Calculated properties

SnGeCS (space group R3m), at 4 GPa / DFT-PBE / DOS within ~0.2 eV of E$_{F}$ 0.257 states/eV per atom
cubic perovskite SrFeO$_{3}$ (space group Pm$\bar{3}$m) / LDA (VWN) / DOS within ~0.2 eV of E$_{F}$ 0.230 states/eV per atom / spin polarization P close to the Fermi level -31.73 % / highest spin magnetic moment among all atomic sites 2.654 μB [measured: ordered moment 2.7 μB (cubic perovskite, for Fe, spiral order, near-stoichiometric oxygen)]
LaIn$_{2}$SiGe (space group I4mm) / DFT-PBEsol / DOS within ~0.2 eV of E$_{F}$ 0.577 states/eV per atom
AlAg$_{3}$ (space group Pm$\bar{3}$m) / WC / DOS within ~0.2 eV of E$_{F}$ 0.291 states/eV per atom / mean Fermi velocity ⟨v$_{F}$⟩ 12.05 10⁵ m/s